1. InGa3Al2N6 (space group P3m1), +1.2% biaxial strain in the (0001) plane: GGA-PBE ε⊥ (normal to the (0001) plane) -0.613 %
2. ScGaO3 (space group R3c), +1% biaxial strain in the (0001) plane: GGA-PBE ε⊥ (normal to the (0001) plane) -0.775 %